Computed values

[r2SCAN meta-GGA] ErAl3 [R-3m, #166]: resistivity times mean free path along worst axis = 22.3 ×10⁻¹⁶ Ω m²
[r2SCAN meta-GGA] CrAsS [P213, #198]: volume = 17.6 Å³ per atom
[r2SCAN+rVV10] CaHfZnSb3 [P21/m, #11]: interband ε2 (3 eV) = 15, interband ε2 (5 eV) = 8.8
[r2SCAN meta-GGA] NiAlSn [F-43m, #216]: volume = 17.1 Å³ per atom
[r2SCAN meta-GGA] Nb10Ga6N [P-31m, #162]: states at the Fermi level = 0.37 per eV per atom
[r2SCAN meta-GGA] Zr2Cu2Al3 [Cmcm, #63]: mean Bader charge (Zr) = 1.31 e, mean Bader charge (Cu) = -1.47 e, mean Bader charge (Al) = 0.11 e
[r2SCAN meta-GGA] Sc5Rh6Sn [Cmmm, #65]: absorption of a small sphere in water (400 to 700 nm) = 18 μm²/μm³, absorption of a small sphere in water (700 to 1350 nm) = 6.3 μm²/μm³
[r2SCAN meta-GGA] LaScPd2 [R-3m, #166]: colour CIELAB (L*) = 76, colour CIELAB (a*) = 5, colour CIELAB (b*) = 9, colour CIELAB (C*) = 10
[r2SCAN meta-GGA] Hf4AuSiC2 [P-6m2, #187]: interband ε2 (3 eV) = 12, interband ε2 (5 eV) = 8.4
[r2SCAN meta-GGA] Ti4GaAs [P4/mcc]: unscreened plasma energy of free electrons = 2.92 eV, least unscreened plasma energy over polarisations = 2.27 eV, lowest plasmon = 17.82 eV, sunlight absorbed by an opaque piece = 43 %, daylight through a 10 nm film = 24 %, width of hyperbolic range = 0.00 eV
[r2SCAN meta-GGA] HfNb2Mo2 [Cmcm]: mean Bader basin volume (Hf) = 14.9 Å³, mean Bader basin volume (Nb) = 16.8 Å³, mean Bader basin volume (Mo) = 19.8 Å³
[r2SCAN meta-GGA] Nb2RuAu [P4/mmm, #123]: resistivity times mean free path along worst axis = 15.7 ×10⁻¹⁶ Ω m²
[r2SCAN meta-GGA] CePdSb [P63/mmc, #194]: field gradient Vzz (Pd) = 12.6 ×10²¹ V/m², field gradient's asymmetry (Pd) = 0.00, quadrupole coupling size (Pd) = 201 MHz, highest NQR line (Pd) = 60.2 MHz, field gradient Vzz (Sb) = -9.75 ×10²¹ V/m², field gradient's asymmetry (Sb) = 0.00
[r2SCAN meta-GGA] CaRh6Si3As [P-6m2]: field gradient Vzz (Ca) = -1.92 ×10²¹ V/m², field gradient's asymmetry (Ca) = 0.00, quadrupole coupling size (Ca) = 1.90 MHz, highest NQR line (Ca) = 0.406 MHz, field gradient Vzz (Si) = 3.15 ×10²¹ V/m², field gradient's asymmetry (Si) = 0.55
[r2SCAN meta-GGA] ScAg2Sn [Pmmn] (remark: metallic, and in good metals electrons carry most of the heat): bulk over shear modulus = 2.75, longitudinal sound speed = 3.89 km/s, transverse sound speed = 1.92 km/s, mean sound speed = 2.16 km/s, Debye temperature = 236 K, minimum lattice thermal conductivity = 0.58 W/(m K)
[r2SCAN meta-GGA] V3Ni2Rh3 [Pmmm, #47]: nearest neighbours (Ni–Rh) = 2.58 Å, nearest neighbours (V–Rh) = 2.58 Å, nearest neighbours (V–V) = 2.60 Å